In3 Mn3 O12 Sb1 Ti1 (R3) was studied in r2SCAN+U, where its largest atomic magnetic moment equals 4.21 μ_B, its magnetic polarization J equals 0.00 T and its energy of the lowest non-ferromagnetic order relative to the ferromagnetic state equals -15 meV per magnetic atom.